First-principles data

| crystal | symmetry | functional | remark | result |
|---|---|---|---|---|
| Cs3Fe2I2Cl7 | C2/m | r²SCAN+U+rVV10 | - | largest atomic magnetic moment 3.91 Bohr magnetons; spontaneous magnetization 0.00 T; energy gain of the FM state over the most stable alternative spin configuration -117 meV per magnetic atom |
| EuNi2 | Fd-3m | r²SCAN | - | largest atomic magnetic moment 6.81 Bohr magnetons; spontaneous magnetization 1.67 T; modulus of the electron spin polarization P(E$_{F}$) 45 %; energy gain of the FM state over the most stable alternative spin configuration 67 meV per magnetic atom |
| Sc2VW2C5 | P-6m2 | r²SCAN | - | enthalpy of formation -0.46 eV/atom |
| Ga$_{4}$NiEu | Cmcm, #63 | r²SCAN | - | mass density 7.74 g/cc; formation energy with respect to competing phases 18 meV per atom; cohesive energy 3.54 eV/atom; density of states at the Fermi level 0.36 per eV per atom |
| Al$_{2}$BaSb$_{2}$O$_{7}$ | R32, #155 | r²SCANh | - | volume per atom 17.1 A^3/atom |
| Cu$_{2}$Ac$_{2}$BaO$_{6}$ | I4/mmm, #139 | r²SCAN | - | net spin moment 0.00 μB per atom |
| Fe$_{2}$NBr | Pna2$_{1}$, #33 | r²SCAN+rVV10 | - | volume per atom 16.5 A^3/atom |
| AlCaBO$_{4}$ | Pnma, #62 | DD-r²SCANH | - | DD-r2SCANH minimum direct gap minus fundamental gap 0.26 eV |
| Sm2O3 | Ia-3 | HSE | 4f moments left out | net spin moment 0.00 μB per atom |
| Mn$_{2}$S$_{6}$O$_{21}$ | R3, #146 | r²SCAN | - | enthalpy of formation -1.38 eV/atom |
| Sb$_{2}$AsS$_{2}$ | C2/m, #12 | r²SCAN+D4 | - | enthalpy of formation -0.22 eV/atom |
| MnHgBr$_{4}$ | R-3m, #166 | r²SCAN+rVV10 | - | largest atomic magnetic moment 4.53 Bohr magnetons; spontaneous magnetization 0.35 T; energy gain of the FM state over the most stable alternative spin configuration 0.0 meV per magnetic atom |